First-principles data

- pristine tungsten (110) substrate, surface W atom (bonded to 10 W, and to C of the adsorbate; level with the adsorbate-free surface's top heavy atom; one of 3 alike) beside reacted CF2 (split into CF (on W) and F (on W)), θ = 0.88 nm⁻²: r²SCAN+rVV10 (remark: other products may be lower) shortest bond length W-W 2.68 Å, longest bond length W-W 3.31 Å, bond length W-C (to the adsorbate) 2.10 Å